{"compound": "P-doped Σ7 (321)[-111] symmetric tilt grain boundary of bcc W", "system": "1.06 at/nm² of solute", "method": "PBEsol", "remark": "the same calculation in r2SCAN missed its lab check", "minimum segregation energy over all sites, relative to the most stable bulk W site (negative if bound) [eV]": -2.24}